- W (space group Im-3m), free-standing 1.11 nm thick (100) film, 7 atomic layers: RPBE on rescaled r²SCAN geometries (remark: the relaxation wasn't fully converged; functionals differ widely on its moments) largest atomic magnetic moment 0.00 μB
- cobalt silicide (CoSi) (space group P213), suspended (100)-oriented film, 0.22 nm in thickness,, 4 atomic planes, top and bottom Co/Si-terminated and truncated 0.87 Å above the next Co/Si plane: RPBE on rescaled r²SCAN geometries (remark: the relaxation wasn't fully converged; functionals differ widely on its moments) largest atomic magnetic moment 0.69 μB, lowest atomic magnetic moment (negative if opposed to the largest) -0.03 μB, net sum of the atomic magnetic moments (per 4-atom cell) 1.32 μB
- Si (space group Fd-3m), cleavage through a sheet of interstitial F in the (111) plane, 1.95 F per nm² or 1 per 4 primitive cells of the plane, neutral cell, cut between atomic planes 2.36 Å apart: r²SCAN largest atomic magnetic moment (at a rigid opening of 0.65 Å) 0.16 μB, largest atomic magnetic moment (at a rigid opening of 0.9 Å) 0.19 μB, largest atomic magnetic moment (at a rigid opening of 1.4 Å) 0.18 μB, largest atomic magnetic moment (at a rigid opening of 2.2 Å) 0.24 μB, largest atomic magnetic moment (rigidly separated, far apart) 0.26 μB
- TaP (space group I41md), free-standing 0.57 nm thick (001) film, 4 atomic layers, unlike faces with the top one Ta-terminated: RPBE on rescaled r²SCAN geometries (remark: functionals differ widely on its moments) largest atomic magnetic moment 0.60 μB, lowest atomic magnetic moment (negative if opposed to the largest) -0.01 μB, net sum of the atomic magnetic moments (per 4-atom cell) 0.68 μB
- molybdenum nitride (Mo2N) (space group I41/amd), unsupported nanowire of diameter 0.48 nm with its axis along [001], made, 12-atom Mo8N4 repeat unit: RPBE on rescaled r²SCAN geometries largest atomic magnetic moment 0.11 μB, lowest atomic magnetic moment (negative if opposed to the largest) 0.00 μB, net sum of the atomic magnetic moments (per 12-atom cell) 0.88 μB
- Co (space group P63/mmc), (0001) cleavage with Fe replacing Co atoms at the fracture plane, Γ_Fe = 4.78 nm⁻² (1 per 4 primitive 2D cells), cell charge q = 0, cleaved between atomic planes spaced by 1.98 Å: PBEsol largest atomic magnetic moment (at a rigid opening of 0.25 Å) 2.57 μB, largest atomic magnetic moment (at a rigid opening of 0.45 Å) 2.62 μB, largest atomic magnetic moment (at a rigid opening of 0.55 Å) 2.64 μB, largest atomic magnetic moment (at a rigid opening of 0.65 Å) 2.65 μB, largest atomic magnetic moment (at a rigid opening of 0.9 Å) 2.67 μB, largest atomic magnetic moment (at a rigid opening of 1.4 Å) 2.68 μB
- intermetallic RuAl (space group Pm-3m), suspended (110)-oriented film, 0.63 nm in thickness,, 3 atomic layers thick, top surface covered by an ordered chlorine overlayer at 7.9 atoms nm⁻²: r²SCAN (remark: magnetic here, unlike the bulk, perhaps spuriously; functionals differ widely on its moments) largest atomic magnetic moment 0.34 μB, lowest atomic magnetic moment (negative if opposed to the largest) -0.07 μB, net sum of the atomic magnetic moments (per 7-atom cell) 0.30 μB
- tungsten carbide (WC) (space group P-6m2), suspended (11-20)-oriented film, 0.44 nm in thickness,, 3-layer slab: RPBE on rescaled r²SCAN geometries (remark: functionals differ widely on its moments) largest atomic magnetic moment 0.08 μB, lowest atomic magnetic moment (negative if opposed to the largest) -0.01 μB, net sum of the atomic magnetic moments (per 6-atom cell) 0.16 μB
- titanium silicide (TiSi2) (space group Cmcm), unsupported nanowire of diameter 0.55 nm with its axis along [001], made, 6-atom Ti2Si4 repeat unit: r²SCAN (remark: magnetic here, unlike the bulk, perhaps spuriously) largest atomic magnetic moment 0.71 μB, lowest atomic magnetic moment (negative if opposed to the largest) -0.03 μB, net sum of the atomic magnetic moments (per 6-atom cell) 1.30 μB
- intermetallic Al3Ti (space group I4/mmm), unsupported nanowire of diameter 0.79 nm with its axis along [100], made, D022 structure, 12 atoms per repeat, as Al9Ti3: r²SCAN (remark: magnetic here, unlike the bulk, perhaps spuriously) largest atomic magnetic moment 1.57 μB, lowest atomic magnetic moment (negative if opposed to the largest) -0.04 μB, net sum of the atomic magnetic moments (per 12-atom cell) 3.31 μB
- Rh (space group Fm-3m), free-standing 0.44 nm thick (111) film, 2 atomic layers: r²SCAN (remark: the relaxation wasn't fully converged; magnetic here, unlike the bulk, perhaps spuriously; its moments are unsure; another spin state competes) largest atomic magnetic moment 0.06 μB, net sum of the atomic magnetic moments (per 2-atom cell) 0.12 μB
- Ru (space group P63/mmc), free-standing 1.17 nm thick (10-10) film, 10 atomic layers, both faces Ru-terminated and cut 0.78 Å above the next layer, with 8.7 N atoms/nm² adsorbed in an ordered layer on the top face: r²SCAN (remark: magnetic here, unlike the bulk, perhaps spuriously; functionals differ widely on its moments) largest atomic magnetic moment 0.47 μB, lowest atomic magnetic moment (negative if opposed to the largest) -0.01 μB, net sum of the atomic magnetic moments (per 11-atom cell) 0.64 μB
- intermetallic RhAl (space group Pm-3m), suspended (100)-oriented film, 3.13 nm in thickness,, 21-layer slab, Al-terminated on both sides: PBEsol on rescaled r²SCAN geometries largest atomic magnetic moment 0.12 μB, lowest atomic magnetic moment (negative if opposed to the largest) -0.12 μB, net sum of the atomic magnetic moments (per 21-atom cell) 0.00 μB
- niobium phosphide (NbP) (space group I41md), unsupported nanowire of diameter 0.99 nm with its axis along [100], made, 16-atom Nb8P8 repeat unit: r²SCAN (remark: magnetic here, unlike the bulk, perhaps spuriously) largest atomic magnetic moment 0.71 μB, lowest atomic magnetic moment (negative if opposed to the largest) -0.44 μB, net sum of the atomic magnetic moments (per 16-atom cell) 0.12 μB
- WSi2 (space group I4/mmm), free-standing 0.23 nm thick (110) film, 1 atomic layer: r²SCAN (remark: magnetic here, unlike the bulk, perhaps spuriously) largest atomic magnetic moment 1.51 μB, lowest atomic magnetic moment (negative if opposed to the largest) -0.05 μB, net sum of the atomic magnetic moments (per 3-atom cell) 1.41 μB
- Ta (space group Im-3m), unsupported nanowire of diameter 0.46 nm with its axis along [100], made, periodic cell containing 3 atoms: PBEsol on rescaled r²SCAN geometries (remark: functionals differ widely on its moments) largest atomic magnetic moment 0.00 μB
- intermetallic NbAl3 (space group I4/mmm), cleavage along the (110) plane, D022 structure, cut between atomic planes 1.35 Å apart, with Al outermost on one side and Nb and Al on the other: r²SCAN (remark: r2SCAN probably overstates the clean faces' magnetism) largest atomic magnetic moment (at a rigid opening of 1.4 Å) 0.63 μB, largest atomic magnetic moment (at a rigid opening of 1.9 Å) 0.48 μB, largest atomic magnetic moment (at a rigid opening of 3.6 Å) 0.45 μB, largest atomic magnetic moment (rigidly separated, far apart) 0.48 μB
- Pt (space group Fm-3m), unsupported nanowire of diameter 0.46 nm with its axis along [110], made, periodic cell containing 3 atoms: RPBE on rescaled PBEsol geometries (remark: functionals differ widely on its moments; its moments gain little, and may vanish with more k-points) largest atomic magnetic moment 0.33 μB, lowest atomic magnetic moment (negative if opposed to the largest) 0.18 μB, net sum of the atomic magnetic moments (per 3-atom cell) 0.84 μB
- niobium arsenide (NbAs) (space group I41md), suspended (001)-oriented film, 0.59 nm in thickness,, asymmetric slab of 4 atomic layers, ordered F adlayer (8.3 atoms/nm²) on the Nb-terminated top surface: RPBE on rescaled r²SCAN geometries (remark: functionals differ widely on its moments) largest atomic magnetic moment 0.00 μB
- Os (space group P63/mmc), suspended (11-20)-oriented film, 0.41 nm in thickness,, 3-layer slab: RPBE on rescaled r²SCAN geometries (remark: functionals differ widely on its moments) largest atomic magnetic moment 0.00 μB
- Ir (space group Fm-3m), unsupported nanowire of diameter 0.97 nm with its axis along [110], made, periodic cell containing 14 atoms: RPBE on rescaled r²SCAN geometries (remark: functionals differ widely on its moments) largest atomic magnetic moment 0.24 μB, lowest atomic magnetic moment (negative if opposed to the largest) -0.01 μB, net sum of the atomic magnetic moments (per 14-atom cell) 1.60 μB
- molybdenum phosphide (MoP) (space group P-6m2), unsupported nanowire of diameter 0.83 nm with its axis along [2-1-10], made, 12-atom Mo6P6 repeat unit: RPBE on rescaled r²SCAN geometries (remark: functionals differ widely on its moments) largest atomic magnetic moment 0.55 μB, lowest atomic magnetic moment (negative if opposed to the largest) -0.03 μB, net sum of the atomic magnetic moments (per 12-atom cell) 0.54 μB
- titanium nitride (TiN) (space group Fm-3m), unsupported nanowire of diameter 0.79 nm with its axis along [111], made, 38-atom Ti19N19 repeat unit: RPBE on rescaled r²SCAN geometries largest atomic magnetic moment 0.37 μB, lowest atomic magnetic moment (negative if opposed to the largest) -0.02 μB, net sum of the atomic magnetic moments (per 38-atom cell) 4.07 μB
- ruthenium silicide (RuSi) (space group Pm-3m), unsupported nanowire of diameter 0.55 nm with its axis along [110], made, 8-atom Ru4Si4 repeat unit: RPBE on rescaled r²SCAN geometries largest atomic magnetic moment 0.57 μB, lowest atomic magnetic moment (negative if opposed to the largest) -0.01 μB, net sum of the atomic magnetic moments (per 8-atom cell) 1.46 μB